Simulation summary

## Y2SiO5(10-1)/Lu2SiO5(10-1) heterojunction, coincidence cell 2
r²SCAN+rVV10 with HSE06 band edges results
valence offset (film less substrate): -0.324 eV
conduction offset (film less substrate): -0.280 eV

## orthorhombic Co1 Ni1 (Pmma), partner: MgO(001)
r2SCAN results
work of adhesion to MgO(001) by r2SCAN: 1.71 J/m²
wetting ratio with MgO(001) by r2SCAN: 0.32

## P-6m2 GaSe(0001) on P63mc ZnS(0001)A [4H polytype]
r²SCAN+rVV10 results
work of separation: 0.187 J/m²
shortest distance across: 3.38 Å
interface dipole: -0.00563 eV

## Ag3AsS3(11-20) with a LiI(100) overlayer
r²SCAN+rVV10 results
work of separation: 0.347 J/m²
shortest distance across: 2.48 Å
interface dipole: -0.283 eV